When CdIn3(0001) (P63/mmc, no. 194) (5.4 Å thick layer) is calculated with PBEsol (remark: doubtful), the Fermi-level density of states is 0.333 states/eV per atom.
We ran PBEsol on Ti2WSi6 (C2/m, no. 12) and found that its density of states within about 0.2 eV of the Fermi energy is 0.393 states/eV per atom.
We ran PBEsol on Cd4TeSSe2 (Pm) and found that its calculated band gap is 0.22 eV.
When YSc2AlN4 (Pmmm, no. 47) is calculated with PBE (remark: doubtful: the gap is so narrow that the bands may be inverted), the hole conductivity effective mass (directional harmonic mean) is 0.374 m0.
We ran HSE06 on ordered Si0.5Ge0.5(010) (Amm2, no. 38) (hydrogen-terminated film, 13.9 Å thick) and found that its calculated lowest direct band-gap energy E_dir is 1.511 eV.
When a neutral V(As) center (next to 1 Al and 3 B) in BAl3P2As2 (P3m1, no. 156) (32-atom host supercell) is calculated with PBEsol, the calculated HOMO-LUMO gap is 0.192 eV.
When NiCu3Al4 (P4/mmm, no. 123) is calculated with PBE, the density of states within about 0.4 eV of the Fermi energy is 0.239 states/eV per atom.
We ran PBEsol on a neutral Te(i) center in CsGdCdTe3 (Cmcm, no. 63) (36-atom host supercell) (remark: doubtful) and found that its total spin moment ms of the cell is 42 Bohr magnetons.